| Formula | Symmetry | Method | Result |
|---|---|---|---|
| MgMnFe₂C | No. 123 | r²SCAN | average atomic basin volume of magnesium from Bader analysis 5.6 Å3; average atomic basin volume of manganese from Bader analysis 14.7 Å3; average atomic basin volume of iron from Bader analysis 15.1 Å3; average atomic basin volume of carbon from Bader analysis 10.6 Å3 |
| bismuth pyrotitanate | No. 46 | r²SCAN | average atomic basin volume of bismuth from Bader analysis 18.2 Å3; average atomic basin volume of titanium from Bader analysis 7.0 Å3; average atomic basin volume of oxygen from Bader analysis 13.3 Å3 |